First-principles data

At the HSE06-D3//r2SCAN+rVV10 level, EtCOOH adsorbed on Si(111), with one H on each top Si atom (0.87 intact molecules per nm²) (remark: not checked against measurements) shows an E$_{ads}$ (negative for stable adsorption) of -0.31 eV.
At the RPBE//rev-vdW-DF2 level, CO adsorbed on Ir(211) precovered with 7.3 CO per nm² (1.09 nm² cell) (remark: the same calculation in rev-vdW-DF2 missed its lab check on clean surfaces; the layer rearranges into a higher form than its reference, and a lower one may exist; the layer has a lower arrangement that the search missed) shows an adsorption energy (negative values indicate binding) of -1.39 eV and an adsorption energy difference from the bare surface (positive if weaker) of 0.75 eV.
According to rev-vdW-DF2, CH3OH adsorbed on Ru(10-15) precovered with 1.2 dmbd per nm² (1.69 nm² cell, dmbd: 2,3-dimethylbutadiene) (remark: this method missed its lab check on clean surfaces) has an adsorption energy (negative values indicate binding) of -0.95 eV.
According to RPBE//rev-vdW-DF2, Rh(CH2CHCH2)3 adsorbed on Rh(100) (remark: the same calculation in rev-vdW-DF2 missed its lab check; a bond is so stretched that an adsorbate may be little more than its pieces) has an adsorption energy (negative values indicate binding) of -1.49 eV and a ΔE$_f$ (vs. Rh(s), CH$_4$(g), H$_2$(g)) of 10.01 eV.
At the r2SCAN+rVV10//rev-vdW-DF2 level, C2H6 adsorbed on Al/Cu-terminated θ-CuAl2(101) (remark: the same calculation in rev-vdW-DF2 missed its lab check) shows an adsorption energy (negative values indicate binding) of -0.20 eV and a ΔE$_f$ [CH$_4$(g)/H$_2$(g) reference] of 0.60 eV.
At the RPBE//rev-vdW-DF2 level, adsorbed HF on the mixed Ru/Si-terminated (110) surface of CsCl-type RuSi with a precoverage of 10.3 F atoms per nm² (lateral cell area: 0.97 nm²) (remark: the same calculation in rev-vdW-DF2 missed its lab check on clean surfaces; the surface itself rearranges; the layer rearranges into a lower form than its reference; the layer has a lower arrangement that the search missed; the search may have missed a lower arrangement of the layer; may include a further rebuilding of the surface; the layer is metastable) shows an adsorption energy (negative values indicate binding) of -0.14 eV.
According to rev-vdW-DF2, MoF$_6$ adsorbed on CO-precovered Mo(110) with 5.3 CO per nm² (lateral cell area: 1.12 nm²) (remark: this method missed its lab check on clean surfaces; the layer rearranges into a higher form than its reference, and a lower one may exist; an adsorbed state may be short-lived) has an adsorption energy (negative values indicate binding) of -2.23 eV and an adsorption energy difference from the bare surface (positive if weaker) of 0.36 eV.
According to optB88-vdW//rev-vdW-DF2, MoCl$_5$ on Si-terminated tetragonal MoSi$_2$(112) with 5.6 preadsorbed I atoms per nm² (lateral cell area: 1.24 nm²) (remark: the same calculation in rev-vdW-DF2 missed its lab check on clean surfaces; the surface itself rearranges; the layer rearranges into a higher form than its reference, and a lower one may exist; the search may have missed a lower arrangement of the layer) has an adsorption energy (negative values indicate binding) of -1.25 eV.
According to ωB97M-V//r2SCAN+rVV10, PH$_3$ adsorbed on AlN(10$\bar{1}$0) with one NH$_2$ on each top Al and one H on each top N (1.08 intact molecules per nm²) (remark: not checked against measurements) has an E$_{ads}$ (negative for stable adsorption) of -0.26 eV.